Compound, Space group, Method, Longitudinal acoustic velocity (polycrystalline average) [km s⁻¹], Polycrystalline shear wave velocity [km s⁻¹], Debye temperature from elastic wave velocities [K]
LiNbIrIn, F-43m, PET-OMAD-S (machine-learned potential), 4.726, 2.368, 316.1